| compound | symmetry | system | method | result |
|---|---|---|---|---|
| NbPdPt | I4mm, tetragonal | - | DFT-r2SCAN | density of states within about 0.2 eV of the Fermi level 0.474 states/eV per atom; mean Fermi velocity 4.542 10⁵ m/s |
| YPd2Al | R-3m | - | optB88-vdW | density of states within about 0.2 eV of the Fermi level 0.529 states/eV per atom; mean Fermi velocity 6.037 10⁵ m/s |
| Al₃CuNiRu | P4mm, tetragonal | - | DFT-PBEsol | density of states within about 0.2 eV of the Fermi level 0.384 states/eV per atom; shear modulus (Hill average) 86.33 GPa; Young's modulus (Hill average) 221.1 GPa; elastic constant C11 250.6 GPa; elastic constant C12 122.0 GPa; elastic constant C13 135.2 GPa |
| GaTeY₂ | R3̄m, rhombohedral | - | DFT (LDA) | density of states within about 0.2 eV of the Fermi level 0.454 states/eV per atom; mean Fermi velocity 4.851 10⁵ m/s |
| Au₄PdSr | F4̄3m, cubic | - | DFT-r2SCAN | density of states within about 0.2 eV of the Fermi level 0.194 states/eV per atom |
| Ca2Cu2SiGe | P-6m2 | - | WC | density of states within about 0.2 eV of the Fermi level 0.796 states/eV per atom |
| CNb₂Si | P6₃/mmc, hexagonal | - | DFT-PBEsol | density of states within about 0.2 eV of the Fermi level 0.359 states/eV per atom; shear modulus (Hill average) 116.8 GPa; Young's modulus (Hill average) 297.9 GPa; elastic constant C11 322.1 GPa; elastic constant C12 141.7 GPa; elastic constant C13 183.5 GPa |
| GeSe₂ (germanium diselenide) | C222, orthorhombic | - | rev-vdW-DF2 | density of states within about 0.2 eV of the Fermi level 0.184 states/eV per atom; mean Fermi velocity 2.301 10⁵ m/s |
| Pt₂VW | Cmmm, orthorhombic | - | rMS-RPBEl | density of states within about 0.2 eV of the Fermi level 0.765 states/eV per atom; mean Fermi velocity 3.933 10⁵ m/s |
| NiAl2 | I4/mcm | - | r2SCAN+rVV10 | density of states within about 0.2 eV of the Fermi level 0.348 states/eV per atom |
| Mo2PtRh | P4/mmm | - | DFT-PBEsol | density of states within about 0.2 eV of the Fermi level 0.709 states/eV per atom; mean Fermi velocity 4.686 10⁵ m/s; shear modulus (Hill average) 168.2 GPa; Young's modulus (Hill average) 425.6 GPa; elastic constant C11 432.5 GPa; elastic constant C12 272.2 GPa |
| β-molybdenum monoboride | - | (001) biaxial strain, ε = +0.8% | DFT-HSE06 | density of states within about 0.2 eV of the Fermi level 0.353 states/eV per atom; mean Fermi velocity 7.304 10⁵ m/s; energy relative to the unstrained cell 2.784 meV/atom; mean in-plane stress, positive in tension 5.324 GPa |
| Ca₃La₂ | R3̄m, rhombohedral | - | SOGGA | density of states within about 0.2 eV of the Fermi level 1.363 states/eV per atom |
| AuPtSr₂ | P4/mmm, tetragonal | - | HISS | density of states within about 0.2 eV of the Fermi level 0.385 states/eV per atom; mean Fermi velocity 7.164 10⁵ m/s |
| BiOTe | I4/mmm, tetragonal | - | DFT (LDA) | density of states within about 0.2 eV of the Fermi level 0.151 states/eV per atom |
| CoGe₂ (cobalt digermanide) | Fm3̄m, cubic | - | LAK | density of states within about 0.2 eV of the Fermi level 0.449 states/eV per atom; mean Fermi velocity 6.354 10⁵ m/s |